Calculated properties

Al<sub>6</sub>Rh<sub>6</sub>SiGe<sub>2</sub> in R-3
functional: GGA-PBEsol
heat of formation: -0.7 eV per atom

ZnHg<sub>3</sub>Te<sub>4</sub> in I-42m, (100) facet, 6.4 Å thick layer
functional: HSE
remark: doubtful: the cells may differ in a second way, such as a distortion that only some of them made, so their differences needn't come from the stated change
VBM depth below vacuum: 5.9 eV

Hf<sub>6</sub>NO in P-31c, P<sub>N</sub>, site fraction 1/4
functional: HSE
remark: doubtful: it includes the strain energy of another functional's geometry
substitutional energy: 2.2 eV

SnGaMg<sub>5</sub> in P4/mmm, V<sub>Mg</sub><sup>0</sup> (14-fold site), supercell of 28 atoms
functional: GGA-PBEsol
density of states within about 0.4 eV of the Fermi energy: 0.296 states/eV per atom